Computed values

formula; case; functional; remark; result
initially clean GaN(10-10) after adsorption of 12.2 Cl atoms per nm²; reaction 1/2 Cl2(g) → Cl(surface), 0.99 nm² supercell; RPBE//r²SCAN+rVV10; "not checked against measurements; a rebuilt layer, which a real surface needn't reach"; "mean reaction energy (from zero up to this coverage) -0.99 eV; mean reaction energy (from 8.1 per nm² up to this coverage) -0.56 eV"
O/Ag(100) with 18.1 O atoms nm⁻² adsorbed on the originally clean surface; reaction O(g) → O(surface), 1.33 nm² supercell; r²SCAN+rVV10; "this method missed its lab check; a rebuilt layer, which a real surface needn't reach; the slab may be too thin"; mean reaction energy (from zero up to this coverage) -3.39 eV
diamond(100)-(2×1), with one H on each dimer atom, after replacing 4.0 H per nm² by Cl; reaction H(surface) + 1/2 Cl2(g) → Cl(surface) + 1/2 H2(g), 1.01 nm² supercell; RPBE//r²SCAN+rVV10; r2SCAN+rVV10 missed its lab check on metals; mean reaction energy (from zero up to this coverage) 0.07 eV
rutile GeO2 with 1.9 substitutions per nm² (2 Cl for one O) on its originally clean (110) facet; reaction O(surface) + Cl2(g) → 2 Cl(surface) + 1/2 O2(g), 1.07 nm² supercell; RPBE//r²SCAN+rVV10; "not checked against measurements; sensitive to the slab's thickness"; mean reaction energy (from zero up to this coverage) 0.13 eV